HSE06 hybrid DFT run on cesium thallium indium fluoride (Cs2TlInF6) (space group Fm-3m) finished: net magnetic moment = 0.00 μB/atom
r2SCAN+rVV10 run on Rb2(N3)I (space group I4/mmm) finished: net magnetic moment = 0.00 μB/atom
r2SCAN meta-GGA run on Pb(HCO2)2 (space group P21/c) finished: net magnetic moment = 0.00 μB/atom
r2SCAN+rVV10 run on sodium ruthenium phosphide (NaRuP) (space group P4/nmm) finished: net magnetic moment = 0.00 μB/atom
r2SCAN meta-GGA run on scandium zirconium sulfide (ScZr2S4) (space group P4/mmm) finished: net magnetic moment = 0.00 μB/atom
r2SCAN+rVV10 run on AgVF6 (space group R-3) finished: net magnetic moment = 0.00 μB/atom
r2SCAN meta-GGA run on Tl2PbSe3 (space group I4/mmm) finished: net magnetic moment = 0.00 μB/atom
r2SCAN meta-GGA run on Hg3O2Cl2 (space group I213) finished: net magnetic moment = 0.00 μB/atom
r2SCAN meta-GGA run on CaCO3 (space group P6322) finished: net magnetic moment = 0.00 μB/atom
r2SCAN meta-GGA run on half-Heusler MgCuSb (space group F-43m) finished: net magnetic moment = 0.00 μB/atom
r2SCAN meta-GGA run on ZrMoP (space group P-62m) finished: net magnetic moment = 0.00 μB/atom
r2SCAN meta-GGA run on strontium tin selenide (SrSn2Se4) (space group Ama2) finished: net magnetic moment = 0.00 μB/atom
DFT (PBE) run on scandium chromium boride (ScCrB4) (space group Cmmm) finished: net magnetic moment = 0.00 μB/atom
r2SCAN meta-GGA run on intermetallic LaNi4Cu (space group P-6m2) finished: net magnetic moment = 0.17 μB/atom
r2SCAN meta-GGA run on CrSeCl (space group Pmmn) (remark: the magnetic order is undecided) finished: net magnetic moment = 1.00 μB/atom
r2SCAN meta-GGA run on Hf4Rb8AsF21 (space group P3m1) finished: net magnetic moment = 0.00 μB/atom
r2SCAN meta-GGA run on magnesium gold germanide (MgAuGe) (space group F-43m) finished: net magnetic moment = 0.00 μB/atom
r2SCAN meta-GGA run on sodium zinc scandium sulfide (NaZn2ScS4) (space group P-3m1) finished: net magnetic moment = 0.00 μB/atom
r2SCAN meta-GGA run on TiNbSn (space group Pnma) finished: net magnetic moment = 0.00 μB/atom
r2SCAN+rVV10 run on HgAgTeBr (space group Pbam) finished: net magnetic moment = 0.00 μB/atom
r2SCAN+rVV10 run on Cr2SeSBr2 (space group Pmm2) (remark: the magnetic order is undecided) finished: net magnetic moment = 1.00 μB/atom
HSE06 hybrid DFT run on Be2GeO4 (space group P-1) finished: net magnetic moment = 0.00 μB/atom
r2SCAN meta-GGA run on AgAu (space group P-6m2) finished: net magnetic moment = 0.00 μB/atom
r2SCAN meta-GGA run on CuAl4As3Se2 (space group I-4m2) finished: net magnetic moment = 0.00 μB/atom